DFT results

| crystal | space group | case | functional | remark | result |
|---|---|---|---|---|---|
| Pd2In3 | P-3m1 | - | DFT-HSE06 | doubtful | density of states within about 0.4 eV of the Fermi level 0.272 states/eV per atom |
| CsInBr₂ | C2/c, monoclinic | neutral V_Br, 32-atom cell | DFT-r2SCAN | - | mean outward shift of the defect site's first shell of neighbours -0.322 Å; largest shift of a host atom 1.309 Å |
| manganese pyroarsenate | C2/m, monoclinic | (110) face, 5.2 Å film | DFT-HSE06 | not the ground state | surface energy 0.50 J/m2 |
| CePtSi | I41md | (100) surface, 8.1 Å film | DFT-r2SCAN | - | mean distance to the nearest neighbour 2.588 Å; distance between the film's outermost nuclei 6.301 Å; shortest distance between two atoms 2.368 Å |